Calculated properties

Ti₃AuN in Pm-3m by PET-OMat-S (machine-learned potential) -> G<sub>VRH</sub> 78.56 GPa, VRH-averaged elastic modulus E 205.4 GPa, c<sub>11</sub> 303.1 GPa, c<sub>12</sub> 114.9 GPa, c<sub>44</sub> 69.60 GPa, polycrystalline Poisson's ratio ν (Hill average) 0.307